[r²SCAN] Zr5Ga2Si [I4/mcm]: E_f = -0.62 eV atom⁻¹
[r2SCAN+rVV10] Li2PbCl6 [C2]: net spin moment = 0.00 Bohr magnetons per atom
[our DFT code (PBEsol)] Si: the Si(001) surface with 3 Si added, structure e11867: net change in energy since the start = 0.49 eV
[RPBE] C15 ZrCo2 [Fd-3m], (311) facet: N adsorption energy (RPBE) = -1.98 eV
[optB86b-vdW] CsSb4O6I [P6/mmm]: calculated minimum direct band gap = 2.67 eV
[r²SCAN] Cd3BeTe4 [P-4m2]: net spin moment = 0.00 Bohr magnetons per atom
[r²SCAN] PrPS [Pnma]: E_f = -1.80 eV atom⁻¹
[r2SCAN+rVV10] Ra3BiBO3 [P6_3/mmc]: E_f = -2.41 eV atom⁻¹
[r²SCAN] Mg(CN)2 [P-43m]: E_f = -0.14 eV atom⁻¹
[VASP (PBEsol with hybrid band edges)] WS2:Nb ([Nb] = 10^20.7 cm⁻³, growth temperature 1050 °C, anion share 0.8): log₁₀ of the valence-band hole concentration in cm⁻³ = 20.70, dopant supersaturation = 0.167 eV
[r²SCAN] Rh3PbC [Pm-3m]: E_f = 0.14 eV atom⁻¹
[HSE] SrGeCl4 [P21]: calculated E_gap = 4.54 eV
[r2SCAN+rVV10] KPbBr3 [R-3]: E_f = -1.41 eV atom⁻¹
[HSE] Li2P2S6 [C2/m]: calculated E_gap = 2.84 eV
[r²SCAN] FeSnSb [Fmmm]: density = 8.19 g/cm3, energy relative to competing phases = 202 meV per atom, cohesive energy (E_coh) = 3.30 eV atom⁻¹, density of states at the Fermi energy = 0.51 per eV per atom
[r2SCAN+rVV10] PbThI6 [P-31c]: E_f = -1.11 eV atom⁻¹
[our DFT code (r2SCAN)] SnSe, doped with 10^18.68 cm⁻³ Li, grown at 340 °C with anion share 1 (remark: an upper limit): log10 of the number of compensating elementary charges per cm³ = 12
[VASP (r2SCAN)] +0.6% strained GaAs with Mg doping of 2 × 10¹⁶ cm⁻³ (remark: the next with an even envelope): separation from the next energy level = 14.4 meV
[rev-vdW-DF2] MgAl2Te4 [R-3m]: net spin moment = 0.00 Bohr magnetons per atom
[r²SCAN] PdAgH [P4/mmm], (001) surface: γ_surf = 0.97 J/m^2
[r2SCAN+rVV10] CuGaSnSe4 [I-4]: E_f = -0.50 eV atom⁻¹
[HSE] Tl2Zn3Ga4S12 [I-4]: calculated E_gap = 2.46 eV
[r²SCAN] BaCaF4 [R-3m]: E_f = -4.15 eV atom⁻¹
[r²SCAN] Th2Ir4B4C2H [C2], no spin: density = 13.66 g/cm3, cohesive energy (E_coh) = 6.96 eV atom⁻¹, density of states at the Fermi energy = 0.34 per eV per atom